With PBE, we obtain for the (100) surface of TaVNbWO8 in Imm2 (10.0 Å film) (remark: doubtful: it includes the strain energy of another functional's geometry) a surface energy of 1.0 J/m2. With PBE+D3(BJ), we obtain for the (11-20) surface of InGaZnO4 in R3m (8.3 Å film) (remark: doubtful: it includes the strain energy of another functional's geometry) a surface energy of 1.3 J/m2. With SevenNet-0 (machine-learned potential), we obtain for the (010) facet of BaAg₂SnS₄ in No. 23 (7.1 Å thick) a surface energy of 0.2 J/m2. With PET-OMAD-S (machine-learned potential), we obtain for the (100) surface of HfO2 in Pca21 (10.5 Å film) (remark: doubtful: the cells may differ in a second way, such as a distortion that only some of them made, so their differences needn't come from the stated change) a surface energy of 1.5 J/m2. Calculations on the (010) facet of AgBi₂S₃Br in No. 11 (10.0 Å thick) with PBE+D3(BJ) (remark: doubtful: it includes the strain energy of another functional's geometry) yield a surface energy of 0.7 J/m2. With PW91, we obtain for the (001) facet of Co₂SbAsS₂ in No. 4 (5.7 Å thick) (remark: doubtful: it includes the strain energy of another functional's geometry) a surface energy of 0.7 J/m2. With PBEsol, we obtain for the (112̄0) facet of LiVOS in No. 160 (8.9 Å thick) (remark: doubtful: the cells may differ in a second way, such as a distortion that only some of them made, so their differences needn't come from the stated change) a surface energy of 0.3 J/m2. With PET-MAD-S 1.6 (machine-learned potential), we obtain for the (112̄0) facet of WC-type TaN (5.9 Å thick) a surface energy of 3.3 J/m2. With RPBE, we obtain for the (110) facet of YInN₂ in No. 123 (9.5 Å thick) (remark: doubtful: it includes the strain energy of another functional's geometry) a surface energy of 0.6 J/m2. Calculations on the (101̄0) facet of wurtzite CuCl in No. 186 (13.3 Å thick) with PBEsol (remark: doubtful: it includes the strain energy of another functional's geometry) yield a surface energy of -0.1 J/m2. Calculations on the (100) facet of TaWMo in No. 42 (4.8 Å thick) with PBEsol yield a surface energy of 3.8 J/m2. With PBEsol, we obtain for the (010) facet of Sr₃P₄ in No. 43 (8.6 Å thick) a surface energy of 0.6 J/m2. Calculations on the (100) facet of Ni₃Fe in No. 139 (3.5 Å thick) with SevenNet-0 (machine-learned potential) yield a surface energy of 2.0 J/m2. Calculations on the (100) surface of NaZnSb in P4/nmm (8.8 Å film) with PBEsol yield a surface energy of 0.4 J/m2. With PBEsol, we obtain for the (010) facet of HfTiC in No. 65 (15.3 Å thick) a surface energy of 2.7 J/m2. Calculations on the (001) facet of rock-salt HfN in No. 225 (4.5 Å thick) with PBEsol (remark: doubtful: it includes the strain energy of another functional's geometry) yield a surface energy of 1.9 J/m2.